Computed values

| compound | case | theory | remark | E_B(Si 2p3/2) (E_F = 0, calibrated to one experimental line) [eV] | Si 2p3/2 core-level shift with respect to the substrate line [eV] | Si 2p3/2 CLS in the initial-state approximation, relative to the substrate peak [eV] | core-hole screening contribution to the Si 2p3/2 BE shift relative to the substrate signal [eV] |
|---|---|---|---|---|---|---|---|
| bare CoSi2(111), ending in a Si-Co-Si trilayer | surface Si atom (bonded to 3 Co and 2 Si, and to Cl and W of the adsorbate; 0.1 Å below the adsorbate-free surface's top heavy atom) beside intact adsorbed WOCl4, coverage 0.91 per nm² | r2SCAN ΔSCF on r2SCAN+rVV10 geometries | its lab check passed, but had no case like this; partly dissociated, with a bond stretched by over 18%; at best metastable, as a reacted form is lower | 99.24 | -0.14 | -0.10 | -0.04 |